{"compound": "AgAsN2", "space_group": "I-42d, #122", "method": "optB88-vdW", "formation enthalpy [eV atom⁻¹]": 0.55}
{"compound": "BaAuSi", "space_group": "P63/mmc", "method": "r2SCAN+SOC", "formation enthalpy [eV atom⁻¹]": -0.69}